First-principles data

## the reaction MoH2(EtCp)2* + H* → MoH2(EtCp)* + EtCpH* on Mo(110) precovered with 9.1 H per nm², 1.75 nm² cell, EtCpH: 1-ethylcyclopentadiene
rev-vdW-DF2 results
remark: the barrier may be too low, as DFT didn't follow the whole path; DFT didn't follow the whole path
Mo-C distance in the transition state (breaking bond): 2.35 Å
C-H distance in the transition state (forming bond): 1.50 Å
magnitude of the transition state's imaginary frequency (rigid slab): 871 cm-1
net Bader charge on the adsorbate in the transition state: -0.90 e
zero-point correction to the forward barrier: 0.00 eV